{"formula": "the gas-phase reaction SiMe3(OMe) + H2O → SiMe2(OH)(OMe) + CH4", "xc": "transition-state theory on r²SCAN-D4//PBE0-D3(BJ)", "remark": "not checked against measurements; the barrier from the reactants' complex may be much higher", "common logarithm of the pseudo-unimolecular rate constant in s⁻¹ at 200 °C with the co-reactant at 100 Pa": -16.5, "common logarithm of the pseudo-unimolecular rate constant in s⁻¹ at 300 °C with the co-reactant at 100 Pa": -13.3, "common logarithm of the pseudo-unimolecular rate constant in s⁻¹ at 400 °C with the co-reactant at 100 Pa": -11.0}
{"formula": "the gas-phase reaction Sn(iPr)(NMe2)3 + HF → SnF(NMe2)3 + C3H8", "xc": "transition-state theory on r²SCAN-D4//PBE0-D3(BJ)", "remark": "not checked against measurements; the barrier from the reactants' complex may be much higher", "common logarithm of the pseudo-unimolecular rate constant in s⁻¹ at 200 °C with the co-reactant at 100 Pa": -4.6, "common logarithm of the pseudo-unimolecular rate constant in s⁻¹ at 300 °C with the co-reactant at 100 Pa": -3.3, "common logarithm of the pseudo-unimolecular rate constant in s⁻¹ at 400 °C with the co-reactant at 100 Pa": -2.4}
{"formula": "gas-phase reaction AlH3(NEtMe2) + NH3 → AlH2(NH2)(NEtMe2) + H2", "xc": "transition-state theory on ωB97M-V//PBE0-D3(BJ)", "remark": "not checked against measurements; the barrier from the reactants' complex may be much higher", "common logarithm of the pseudo-unimolecular rate constant in s⁻¹ at 200 °C with the co-reactant at 100 Pa": -6.1, "common logarithm of the pseudo-unimolecular rate constant in s⁻¹ at 300 °C with the co-reactant at 100 Pa": -4.6, "common logarithm of the pseudo-unimolecular rate constant in s⁻¹ at 400 °C with the co-reactant at 100 Pa": -3.5}
{"formula": "gas-phase reaction LaMe3 + NH3 → LaMe2(NH2) + CH4", "xc": "transition-state theory on ωB97M(2)//PBE0-D3(BJ)", "remark": "not checked against measurements; the reactants first form a complex; the barrier from the reactants' complex may be much higher", "common logarithm of the pseudo-unimolecular rate constant in s⁻¹ at 200 °C with the co-reactant at 100 Pa": 7.0, "common logarithm of the pseudo-unimolecular rate constant in s⁻¹ at 300 °C with the co-reactant at 100 Pa": 6.2, "common logarithm of the pseudo-unimolecular rate constant in s⁻¹ at 400 °C with the co-reactant at 100 Pa": 5.7}